crystal  case  theory  remark  result
TiN(100) (clean surface)  WOCl4 adsorbed on a full inhibitor layer of aniline (bound by aniline → C6H6N* + ½ H2; 4.5 per nm²), 1.78 nm² cell, gas at 10 Pa  transition-state theory on rev-vdW-DF2//r2SCAN+rVV10  not checked against measurements; the adsorbed precursor is ionized, so this holds only at about one per cell; with estimated vibrations  log10 of the equilibrium fractional coverage by the intact molecule, ignoring reactions (400 °C) -7.9
amorphous HfO2 with 6.7 OH/nm²  (cyclopentadienyl)tris(dimethylamido)hafnium adsorbed on a full inhibitor layer of 1-hexyne (bound by BuCCH + OH* → C6H9* + H2O; 5.0 per nm²), 1.19 nm² cell, gas at 10 Pa  transition-state theory on optB88-vdW//r2SCAN+rVV10  not checked against measurements; one patch of a glass that a learned potential made; with estimated vibrations  log10 of the equilibrium fractional coverage by the intact molecule, ignoring reactions (250 °C) -5.1